Simulation summary

Formula; Space group; Case; Method; Remark; Result
(010) orthorhombic TiHfCSi surface; No. 26; slab thickness = 14.4 Å; r2SCAN meta-GGA; doubtful: it includes the strain energy of another functional's geometry; surface energy 2.1 J/m²
lonsdaleite (C); No. 194; (10-11) facet, H-capped slab of thickness 4.8 Å; optB88-vdW; doubtful: it includes the strain energy of another functional's geometry; surface energy relative to the bulk and H2 molecules -0.658 J/m²
rutile iridium(IV) oxide; -; Bi-for-Ir substitution, substituted fraction x = 1/8; GGA-PBEsol; -; "lattice constant a 4.559 Å; lattice constant c 3.211 Å; mean distance from the doped site to its 6 nearest neighbours 2.158 Å; change in volume per atom 4.827 %"
Co2MnWP2; Pmn21; -; GGA-PBEsol; doubtful: it includes the strain energy of another functional's geometry; energy of mixing from CoWP and CoMnP in the Pnma structure 30.23 meV/atom
D019 Ir3W; -; Mo_{W} defect, 1 out of 6; GGA-PBEsol; -; density of states within about 0.4 eV of the Fermi level 0.564 states/eV per atom
(001) orthorhombic Hf2MgO5 surface; No. 63; slab thickness = 5.2 Å; GGA-PBEsol; -; ionization potential 5.5 eV
orthorhombic TaCrO4; No. 65; -; GGA-PBEsol; -; net moment 0.5 μB per atom
(11-20) trigonal PtPdSbI surface; No. 156; slab thickness = 8.5 Å; r2SCAN+SOC; -; work function 4.7 eV